First-principles data

hexagonal Nb5N6(10-10) on a cubic MgAg(100) substrate was studied in r2SCAN+rVV10, where its work of separation equals 2.62 J/m², its shortest distance across equals 2.14 Å and its contact potential equals 0.13 eV.

Within a dielectric-dependent hybrid+SOC, a SrZrO3/LaAlxLu1−xO3 (x = 0.25) heterostructure grown on KTaO3(001) is found to have a hole barrier from the first layer into the second of -1.073 eV, a calculated first layer's gap of 5.897 eV and a calculated second layer's gap of 6.352 eV.

Os on GaSb(110) was studied in r2SCAN with HSE06 band edges (remark: this method failed a lab check: a barrier's change between two contacts on one III–V crystal; this method failed a lab check: a barrier's change between two nitrides or other such compounds on Si or Ge), where its electron barrier equals 0.14 eV and its hole barrier equals 0.40 eV.

PtSi/Si(111), with Bi segregation was studied in DFT-r2SCAN, where its interface energy equals 0.98 J/m².

Within r2SCAN+rVV10, an Ag(001) coating on TaSi2(10−11) is found to have a work of separation of 2.21 J/m², a work of adhesion (at most twice the metal's surface energy) of 2.21 J/m², a contact angle of 45 degrees and a spacing of 1.64 Å.

Within r2SCAN+rVV10, an Ag(111) contact to monolayer ZrS2 is found to have a unrelaxed work of separation of 0.850 J/m², a spacing of 2.499 Å, a work function of the contact of 4.454 eV and a change of vacuum level on adding the sheet of 0.758 eV.

In(101) on YVO4(100) (zircon structure) was studied in r2SCAN+rVV10, where its spacing equals 2.40 Å.

Within DFT-HSE06, Mg substituting for Ga at the Ag(110)/GaAs(110) interface (2.2×10¹⁴ per cm²) (remark: an idealized interface; the same calculation in r2SCAN failed its lab check on Si and Ge) is found to have a shift of the electron barrier (doped less clean) of 0.17 eV.